Calculated properties

pristine Rh(111), surface Rh atom (bonded to 9 Rh, and to Al of the adsorbate; level with the adsorbate-free surface's top heavy atom) beside intact adsorbed AlMe3, coverage = 1.01/nm2 | r2SCAN ΔSCF on r2SCAN+rVV10 geometries (remark: its lab check passed, but had no case like this) | binding energy of the Rh 3d5/2 photoemission line (zero at the Fermi level, calibrated using one measured line): 306.82 eV | XPS chemical shift of Rh 3d5/2 from the substrate component: -0.40 eV | ΔBE_initial(Rh 3d5/2) vs. substrate peak: -0.54 eV | final-state relaxation term in BE(Rh 3d5/2) − BE(substrate Rh 3d5/2): 0.14 eV